First-principles data

Within r²SCAN, Y4BiO4Te [P4/mmm, no. 123] is found to have an E_f of -3.10 eV atom⁻¹. Within r2SCAN, without spin-orbit coupling, over all directions, Ca3Sc2Ge3O12 garnet is found to have a CBM effective mass of 0.48 m0. NbZn2Ga [Cmcm, no. 63] was studied in r²SCAN, where its E_f equals -0.16 eV atom⁻¹. KCaCrO4F [Pna2_1, no. 33] was studied in r²SCAN, where its mean atomic volume equals 18.4 A^3/atom. Within HSE06, Na2AgAlAs2 [Ibam, no. 72] is found to have a HSE06 maximum zone-center phonon frequency without the non-analytical term correction of 356 1/cm, a band strength A of the most intense infrared absorption with the HSE06 hybrid functional of 507 km/mol per formula unit, a summed intensity of all IR-active modes per unit volume with the HSE06 hybrid functional of 11.52 km/mol per Å³, a fraction of the total IR intensity in the strongest line (HSE06) of 34 % and a HSE06 frequency of the most intense IR mode of 264 1/cm. Within r²SCAN, the TaNbZn4Ga2 (112) surface [P4/mmm, no. 123] is found to have a surface energy σ of 1.70 J/m^2. FeNiB2 [I4_1md, no. 109] was studied in r²SCAN, where its mean atomic volume equals 8.0 A^3/atom. NaW3Te3 [C2/m, no. 12] was studied in r2SCAN+rVV10, where its calculated density equals 8.66 g/cm³, its signed distance to the hull of all other phases (positive above) equals 38 meV atom⁻¹ and its atomisation energy per atom equals 5.09 eV atom⁻¹.